Simulation summary

When Sc4InN5 in Immm is calculated with mBJ, the computed largest gap near EF is 1.600 eV and the computed energy separation between the highest filled and lowest empty states is 1.600 eV.